Q: What does r²SCAN give for ordered Ta₀.₂Nb₀.₈P (P-6m2)?
A: The crystal density is 7.365 g/cc, the ⟨dNN⟩ is 2.540 Å, the lattice parameter a is 3.330 Å, the cell length c is 16.60 Å and the ⟨d⟩ from the P site to its 6 NNs is 2.541 Å.

Task: estimate the PBEsol result for L12 YAl3 (Pm-3m).
Answer: crystal density 3.752 g/cc, ⟨dNN⟩ 2.984 Å, lattice parameter a 4.220 Å and ⟨d⟩ from the Al site to its 12 NNs 2.984 Å
When YAl3 (phase not stated) is measured, the density is 3.613 g/cm³ (X-ray density).

Q: What does PBEsol give for C (Fd-3m) (-1% isotropic strain within the (001) plane)?
A: The crystal density is 3.608 g/cc, the ⟨dNN⟩ is 1.531 Å, the minimum distance from C to its nearest neighbors is 1.531 Å, the d_max from C to its first coordination shell is 1.531 Å and the lattice strain perpendicular to the (001) planes is 0.267 %.
In experiments on unstrained C (diamond, Fd-3m), the density is 3.5 g/cm³ (300 K).

Q: What does PBEsol give for KLaTi₂O₆ (P4/mmm) (initial space group Cm)?
A: The crystal density is 5.208 g/cc, the ⟨dNN⟩ is 2.092 Å, the lattice parameter a is 3.886 Å, the cell length c is 7.805 Å and the minimum distance from Ti to any other atom is 1.903 Å.

Task: estimate the PBE result for CdTe (P6₃/mmc).
Answer: crystal density 6.853 g/cc, ⟨dNN⟩ 3.075 Å, lattice parameter a 4.337 Å, cell length c 7.139 Å and minimum distance from Cd to any other atom 3.075 Å
When CdTe (F-43m) is measured, the density is 5.86 g/cm³ (300 K).

Task: estimate the rVV10 result for BN (P-6m2).
Answer: crystal density 2.268 g/cc, ⟨dNN⟩ 1.453 Å, lattice parameter a 2.516 Å and minimum distance from B to any other atom 1.453 Å
Experimentally, BN (P-6m2) has a = 2.504, c = 6.661 Å (α, hexagonal). Experimentally, BN (phase not stated) has a density of 2.25 g/cm³ (ceramic, 0 to 5% porosity).

Q: What does rev-vdW-DF2 give for SnWS4 (P3m1)?
A: The crystal density is 5.806 g/cc, the ⟨dNN⟩ is 2.501 Å, the lattice parameter a is 3.472 Å, the cell length c is 11.80 Å and the ⟨d⟩ from the W site to its 6 NNs is 2.464 Å.

Task: estimate the r²SCAN result for NaCl-type SrS (under uniaxial strain of +2% in the [001] direction).
Answer: crystal density 3.551 g/cc, ⟨dNN⟩ 3.013 Å, minimum distance from S to its nearest neighbors 3.013 Å, d_max from S to its first coordination shell 3.082 Å and mean transverse strain ε_trans -0.268 %
Measurements on unstrained SrS (Fm-3m) find a density of 3.643 g/cm³.